Calculated properties

According to HSE06, PdFe8Pt3 (space group P2/m) has a formation energy of -0.39 eV atom⁻¹.
At the LDA level, In4Al3Sb7 (space group R3m) (R3m order with 14% unlike pairs) (remark: doubtful: it includes the strain energy of another functional's geometry) shows a formation energy of -0.11 eV atom⁻¹.
According to rev-vdW-DF2, TaSn4S8Se2 (space group P3m1) has a formation energy of -0.56 eV atom⁻¹.
At the PBEsol level, BaIn$_6$Al$_2$ (space group P4/mmm) shows a formation energy of -0.10 eV atom⁻¹.
At the MS0 level, Zr$_3$Sn$_2$S$_3$Se$_7$ (space group P3m1) (remark: doubtful: it includes the strain energy of another functional's geometry) shows a formation energy of -1.07 eV atom⁻¹.
At the PBEsol level, Zr3IrCoNiAl3 (space group P-6) shows a formation energy of -0.74 eV atom⁻¹.
At the BLYP level, Cr2Ta2C3 (space group C2/m) (remark: doubtful: it includes the strain energy of another functional's geometry) shows a formation energy of -0.41 eV atom⁻¹.
According to r2SCAN, AgAl$_3$ (space group P6$_3$/mmc) has a formation energy of 0.24 eV atom⁻¹.
According to PBEsol, BiRuF$_6$ (space group R$\bar{3}$) has a formation energy of -1.93 eV atom⁻¹.
According to PBEsol, AgZn$_5$ (space group F$\bar{4}$3m) has a formation energy of 0.03 eV atom⁻¹.
According to BLYP, WC (space group P6$_3$/mmc) has a formation energy of 0.00 eV atom⁻¹. When WC (hexagonal, P-6m2) is measured, the formation enthalpy is -38.1 kJ/mol (298 K, error above 10%).
According to HSE06, MgCrMn$_2$B$_4$ (space group Pmmm) has a formation energy of 0.20 eV atom⁻¹.
According to LDA, SrLi$_2$Pd (space group Cmcm) has a formation energy of -0.31 eV atom⁻¹.
According to mBEEF, CuNi$_2$InSb (space group P3m1) has a formation energy of -0.19 eV atom⁻¹.
At the HSE06 level, WAu$_4$ (space group I4/m) shows a formation energy of 0.52 eV atom⁻¹.
According to r²SCAN+rVV10, ZnTi$_2$Te$_4$ (space group C2/m) has a formation energy of -0.66 eV atom⁻¹.
At the PET-OMat-S (machine-learned potential) level, W$_2$Ir$_3$Co$_3$ (space group P$\bar{6}$m2) shows a formation energy of -0.23 eV atom⁻¹.
According to MACE-MPA-0 (machine-learned potential), V$_3$Cr$_3$Ge$_2$ (space group R32) has a formation energy of -0.28 eV atom⁻¹.
According to rev-vdW-DF2, InGa$_2$Te$_4$ (space group Pm) has a formation energy of -0.24 eV atom⁻¹.
At the rVV10 level, C$_7$H$_{10}$O$_5$ (space group P1) shows a formation energy of -0.53 eV atom⁻¹.
According to PET-OMat-S (machine-learned potential), ordered CoGa$_{0.2}$Al$_{0.8}$ (space group P4/mmm) has a formation energy of -0.54 eV atom⁻¹.
At the r2SCAN level, ordered Mg$_{0.8}$Hg$_{0.2}$Te (space group R$\bar{3}$m) shows a formation energy of -0.76 eV atom⁻¹.
At the MS-B86bl level, Ba$_7$Y$_3$S$_2$ (space group Cmmm) (remark: doubtful: it includes the strain energy of another functional's geometry) shows a formation energy of -0.38 eV atom⁻¹.
At the LDA level, ZnAl$_2$GeN$_4$ (space group I$\bar{4}$2m) shows a formation energy of -1.09 eV atom⁻¹.
At the MACE-MPA-0 (machine-learned potential) level, Sr3Mg2Sb4 (space group C2/m) shows a formation energy of -0.83 eV atom⁻¹.
According to r2SCAN, YLi2Ga2 (space group I4/mmm) has a formation energy of -0.35 eV atom⁻¹.
According to MS-B86bl, Pb$_3$MgS$_4$ (space group P4/mmm) has a formation energy of -0.61 eV atom⁻¹.
At the HSE06 level, RuCu (space group Pm$\bar{3}$m) (remark: doubtful: it includes the strain energy of another functional's geometry) shows a formation energy of 0.59 eV atom⁻¹.
According to GAM, FeRu$_2$ (space group I4/mmm) has a formation energy of 0.14 eV atom⁻¹.
According to PBEsol, Sc$_2$Ru$_3$Co (space group R$\bar{3}$m) has a formation energy of -0.34 eV atom⁻¹.
According to r²SCAN-L, Pt$_3$Au$_5$ (space group Cmmm) has a formation energy of 0.04 eV atom⁻¹.
According to PBEsol, Zr5Al2Si3 (space group R-3m) has a formation energy of -0.46 eV atom⁻¹.